{"formula": "ordered MgS₀.₂₅Se₀.₅Te₀.₂₅", "sg": "No. 39", "xc": "r2SCAN", "mean electron effective mass [m_e]": 0.26}
{"formula": "ordered Ta₁.₅Nb₀.₅WRu", "sg": "No. 25", "xc": "PBEsol", "formation energy [eV/atom]": -0.25}
{"formula": "Al₃B₄P₅As₂", "sg": "No. 44", "xc": "PBEsol", "volume [Å³/atom]": 15.6}
{"formula": "ordered Mg₀.₂₅Cd₀.₂₅Zn₀.₅O", "sg": "No. 160", "case": "uniaxial strain ∥ [0001]: +1%", "xc": "mBJ", "calculated band gap [eV]": 1.92}